Ca(H2SO4)2(HSO4)2 (P-1)
functional: r2SCAN+rVV10
vib. free energy (50 K): 142 meV atom⁻¹
vib. free energy (100 K): 140 meV atom⁻¹
vib. free energy (200 K): 130 meV atom⁻¹
vib. free energy (298 K): 116 meV atom⁻¹
vib. free energy (600 K): 47 meV atom⁻¹
vib. free energy (1000 K): -90 meV atom⁻¹

CoGa2TiO6 (R3)
functional: r2SCAN+U
vib. free energy (50 K): 69 meV atom⁻¹
vib. free energy (100 K): 68 meV atom⁻¹
vib. free energy (200 K): 61 meV atom⁻¹
vib. free energy (298 K): 47 meV atom⁻¹
vib. free energy (600 K): -32 meV atom⁻¹
vib. free energy (1000 K): -193 meV atom⁻¹

Al1 Cd1 S1 Sb1 (R3m)
functional: r2SCAN+rVV10
vib. free energy (50 K): 34 meV atom⁻¹
vib. free energy (100 K): 29 meV atom⁻¹
vib. free energy (200 K): 9 meV atom⁻¹
vib. free energy (298 K): -22 meV atom⁻¹
vib. free energy (600 K): -158 meV atom⁻¹
vib. free energy (1000 K): -397 meV atom⁻¹

Ca5VO6 (C2/m)
functional: r2SCAN+U
vib. free energy (50 K): 57 meV atom⁻¹
vib. free energy (100 K): 56 meV atom⁻¹
vib. free energy (200 K): 48 meV atom⁻¹
vib. free energy (298 K): 32 meV atom⁻¹
vib. free energy (600 K): -55 meV atom⁻¹
vib. free energy (1000 K): -228 meV atom⁻¹

Sr2MnN3 (Cmce)
functional: r2SCAN
vib. free energy (50 K): 60 meV atom⁻¹
vib. free energy (100 K): 57 meV atom⁻¹
vib. free energy (200 K): 46 meV atom⁻¹
vib. free energy (298 K): 26 meV atom⁻¹
vib. free energy (600 K): -73 meV atom⁻¹
vib. free energy (1000 K): -259 meV atom⁻¹

Cl7 Cs1 Ti2 (P2/c)
functional: r2SCAN+U+rVV10
vib. free energy (50 K): 32 meV atom⁻¹
vib. free energy (100 K): 27 meV atom⁻¹
vib. free energy (200 K): 6 meV atom⁻¹
vib. free energy (298 K): -25 meV atom⁻¹
vib. free energy (600 K): -163 meV atom⁻¹
vib. free energy (1000 K): -405 meV atom⁻¹

D022 TiAl3
functional: r2SCAN
vib. free energy (50 K): 49 meV atom⁻¹
vib. free energy (100 K): 48 meV atom⁻¹
vib. free energy (200 K): 39 meV atom⁻¹
vib. free energy (298 K): 21 meV atom⁻¹
vib. free energy (600 K): -74 meV atom⁻¹
vib. free energy (1000 K): -259 meV atom⁻¹

Bi1 F1 Mo1 O4 (C2/m)
functional: r2SCAN
vib. free energy (50 K): 59 meV atom⁻¹
vib. free energy (100 K): 55 meV atom⁻¹
vib. free energy (200 K): 39 meV atom⁻¹
vib. free energy (298 K): 14 meV atom⁻¹
vib. free energy (600 K): -98 meV atom⁻¹
vib. free energy (1000 K): -303 meV atom⁻¹

Fe2 Ni1 O8 P2 (P21/c)
functional: r2SCAN+U
vib. free energy (50 K): 86 meV atom⁻¹
vib. free energy (100 K): 85 meV atom⁻¹
vib. free energy (200 K): 77 meV atom⁻¹
vib. free energy (298 K): 64 meV atom⁻¹
vib. free energy (600 K): -11 meV atom⁻¹
vib. free energy (1000 K): -163 meV atom⁻¹

B4 Hg1 O7 (Pmn21)
functional: r2SCAN
vib. free energy (50 K): 118 meV atom⁻¹
vib. free energy (100 K): 117 meV atom⁻¹
vib. free energy (200 K): 112 meV atom⁻¹
vib. free energy (298 K): 102 meV atom⁻¹
vib. free energy (600 K): 48 meV atom⁻¹
vib. free energy (1000 K): -72 meV atom⁻¹

Mo3 S4 (P-1)
functional: r2SCAN
vib. free energy (50 K): 49 meV atom⁻¹
vib. free energy (100 K): 47 meV atom⁻¹
vib. free energy (200 K): 37 meV atom⁻¹
vib. free energy (298 K): 17 meV atom⁻¹
vib. free energy (600 K): -82 meV atom⁻¹
vib. free energy (1000 K): -272 meV atom⁻¹

Al3 In1 Te4 (P63mc)
functional: r2SCAN+rVV10
vib. free energy (50 K): 29 meV atom⁻¹
vib. free energy (100 K): 23 meV atom⁻¹
vib. free energy (200 K): -1 meV atom⁻¹
vib. free energy (298 K): -36 meV atom⁻¹
vib. free energy (600 K): -185 meV atom⁻¹
vib. free energy (1000 K): -441 meV atom⁻¹

B2 O4 Sr1 (P21/c)
functional: r2SCAN
vib. free energy (50 K): 109 meV atom⁻¹
vib. free energy (100 K): 108 meV atom⁻¹
vib. free energy (200 K): 102 meV atom⁻¹
vib. free energy (298 K): 92 meV atom⁻¹
vib. free energy (600 K): 33 meV atom⁻¹
vib. free energy (1000 K): -94 meV atom⁻¹

Ca10(O2)(PO4)6 (P-3)
functional: r2SCAN
vib. free energy (50 K): 82 meV atom⁻¹
vib. free energy (100 K): 81 meV atom⁻¹
vib. free energy (200 K): 73 meV atom⁻¹
vib. free energy (298 K): 57 meV atom⁻¹
vib. free energy (600 K): -22 meV atom⁻¹
vib. free energy (1000 K): -181 meV atom⁻¹

Be2 Ca1 N2 (I4/mcm)
functional: r2SCAN
vib. free energy (50 K): 99 meV atom⁻¹
vib. free energy (100 K): 98 meV atom⁻¹
vib. free energy (200 K): 93 meV atom⁻¹
vib. free energy (298 K): 82 meV atom⁻¹
vib. free energy (600 K): 19 meV atom⁻¹
vib. free energy (1000 K): -115 meV atom⁻¹

Dy3CuSnSe7 (P63)
functional: r2SCAN
vib. free energy (50 K): 23 meV atom⁻¹
vib. free energy (100 K): 17 meV atom⁻¹
vib. free energy (200 K): -9 meV atom⁻¹
vib. free energy (298 K): -46 meV atom⁻¹
vib. free energy (600 K): -203 meV atom⁻¹
vib. free energy (1000 K): -471 meV atom⁻¹

Li1 N3 Si2 (Cmc21)
functional: r2SCAN
vib. free energy (50 K): 107 meV atom⁻¹
vib. free energy (100 K): 106 meV atom⁻¹
vib. free energy (200 K): 103 meV atom⁻¹
vib. free energy (298 K): 96 meV atom⁻¹
vib. free energy (600 K): 45 meV atom⁻¹
vib. free energy (1000 K): -72 meV atom⁻¹

YSbS3 (P21/m)
functional: r2SCAN+rVV10
vib. free energy (50 K): 34 meV atom⁻¹
vib. free energy (100 K): 30 meV atom⁻¹
vib. free energy (200 K): 13 meV atom⁻¹
vib. free energy (298 K): -16 meV atom⁻¹
vib. free energy (600 K): -144 meV atom⁻¹
vib. free energy (1000 K): -374 meV atom⁻¹

CaTi2O5 (Pbam)
functional: r2SCAN
vib. free energy (50 K): 70 meV atom⁻¹
vib. free energy (100 K): 69 meV atom⁻¹
vib. free energy (200 K): 62 meV atom⁻¹
vib. free energy (298 K): 47 meV atom⁻¹
vib. free energy (600 K): -32 meV atom⁻¹
vib. free energy (1000 K): -192 meV atom⁻¹

Al2 B2 F2 O6 Sn1 (I41/amd)
functional: r2SCAN
vib. free energy (50 K): 98 meV atom⁻¹
vib. free energy (100 K): 97 meV atom⁻¹
vib. free energy (200 K): 91 meV atom⁻¹
vib. free energy (298 K): 79 meV atom⁻¹
vib. free energy (600 K): 12 meV atom⁻¹
vib. free energy (1000 K): -127 meV atom⁻¹

TaO (Pm-3m)
functional: r2SCAN
vib. free energy (50 K): 57 meV atom⁻¹
vib. free energy (100 K): 55 meV atom⁻¹
vib. free energy (200 K): 43 meV atom⁻¹
vib. free energy (298 K): 23 meV atom⁻¹
vib. free energy (600 K): -76 meV atom⁻¹
vib. free energy (1000 K): -264 meV atom⁻¹

F2 O6 P2 Ti1 (P-3)
functional: r2SCAN+rVV10
vib. free energy (50 K): 93 meV atom⁻¹
vib. free energy (100 K): 91 meV atom⁻¹
vib. free energy (200 K): 84 meV atom⁻¹
vib. free energy (298 K): 70 meV atom⁻¹
vib. free energy (600 K): -4 meV atom⁻¹
vib. free energy (1000 K): -152 meV atom⁻¹

Ca2 O6 Sr1 W1 (R3)
functional: r2SCAN
vib. free energy (50 K): 61 meV atom⁻¹
vib. free energy (100 K): 59 meV atom⁻¹
vib. free energy (200 K): 49 meV atom⁻¹
vib. free energy (298 K): 31 meV atom⁻¹
vib. free energy (600 K): -62 meV atom⁻¹
vib. free energy (1000 K): -241 meV atom⁻¹

K6 Mn1 Te4 (P63mc)
functional: r2SCAN+rVV10
vib. free energy (50 K): 17 meV atom⁻¹
vib. free energy (100 K): 9 meV atom⁻¹
vib. free energy (200 K): -22 meV atom⁻¹
vib. free energy (298 K): -64 meV atom⁻¹
vib. free energy (600 K): -239 meV atom⁻¹
vib. free energy (1000 K): -531 meV atom⁻¹

Br1 Cl1 Pb1 (Pnma)
functional: r2SCAN+rVV10
vib. free energy (50 K): 17 meV atom⁻¹
vib. free energy (100 K): 8 meV atom⁻¹
vib. free energy (200 K): -24 meV atom⁻¹
vib. free energy (298 K): -68 meV atom⁻¹
vib. free energy (600 K): -247 meV atom⁻¹
vib. free energy (1000 K): -545 meV atom⁻¹

Al2 O1 Si1 (I-42d)
functional: r2SCAN
vib. free energy (50 K): 57 meV atom⁻¹
vib. free energy (100 K): 56 meV atom⁻¹
vib. free energy (200 K): 46 meV atom⁻¹
vib. free energy (298 K): 28 meV atom⁻¹
vib. free energy (600 K): -64 meV atom⁻¹
vib. free energy (1000 K): -243 meV atom⁻¹

AlRuO4 (P21/c)
functional: r2SCAN
vib. free energy (50 K): 81 meV atom⁻¹
vib. free energy (100 K): 81 meV atom⁻¹
vib. free energy (200 K): 76 meV atom⁻¹
vib. free energy (298 K): 65 meV atom⁻¹
vib. free energy (600 K): -1 meV atom⁻¹
vib. free energy (1000 K): -142 meV atom⁻¹

BaNb2O3(PO4)2 (R-3c)
functional: r2SCAN
vib. free energy (50 K): 82 meV atom⁻¹
vib. free energy (100 K): 80 meV atom⁻¹
vib. free energy (200 K): 71 meV atom⁻¹
vib. free energy (298 K): 55 meV atom⁻¹
vib. free energy (600 K): -28 meV atom⁻¹
vib. free energy (1000 K): -190 meV atom⁻¹

SrIn3 (P63/mmc)
functional: r2SCAN
vib. free energy (50 K): 13 meV atom⁻¹
vib. free energy (100 K): 4 meV atom⁻¹
vib. free energy (200 K): -31 meV atom⁻¹
vib. free energy (298 K): -77 meV atom⁻¹
vib. free energy (600 K): -265 meV atom⁻¹
vib. free energy (1000 K): -573 meV atom⁻¹

Pd3 S8 Ta2 (Pbam)
functional: r2SCAN
vib. free energy (50 K): 44 meV atom⁻¹
vib. free energy (100 K): 41 meV atom⁻¹
vib. free energy (200 K): 27 meV atom⁻¹
vib. free energy (298 K): 4 meV atom⁻¹
vib. free energy (600 K): -108 meV atom⁻¹
vib. free energy (1000 K): -314 meV atom⁻¹

Ca1 Cr1 F6 Li1 (P-31c)
functional: r2SCAN+U
vib. free energy (50 K): 56 meV atom⁻¹
vib. free energy (100 K): 55 meV atom⁻¹
vib. free energy (200 K): 45 meV atom⁻¹
vib. free energy (298 K): 27 meV atom⁻¹
vib. free energy (600 K): -67 meV atom⁻¹
vib. free energy (1000 K): -249 meV atom⁻¹

Rb2 Se4 Te1 (C2/m)
functional: r2SCAN+rVV10
vib. free energy (50 K): 17 meV atom⁻¹
vib. free energy (100 K): 9 meV atom⁻¹
vib. free energy (200 K): -22 meV atom⁻¹
vib. free energy (298 K): -64 meV atom⁻¹
vib. free energy (600 K): -239 meV atom⁻¹
vib. free energy (1000 K): -531 meV atom⁻¹